Calculated properties

hexagonal Ti<sub>5</sub>Ge<sub>3</sub> (#193); DFT (PBEsol); near-Fermi-level density of states (DOS, window half-width ≈ 0.4 eV) 0.727 states/eV per atom
rutile-type ZrO<sub>2</sub>; PBE0; theoretical maximum gap around the Fermi energy 5.972 eV; theoretical HOMO-LUMO energy gap ΔE<sub>HL</sub> 5.972 eV [measured: ZrO2 (phase not stated): band gap 5.8 eV (indirect)]
GeBi2Te4, sheet, under +1% of biaxial strain in its plane; DFT (PBEsol); cell length a 4.306 Å; geometric thickness (center to center of the outermost atoms) 11.01 Å
rhombohedral ordered GaP<sub>0.4</sub>As<sub>0.6</sub> (#160), (11-20) surface, 3.9 Å thick layer; DFT (PBEsol); ionization potential 5.36 eV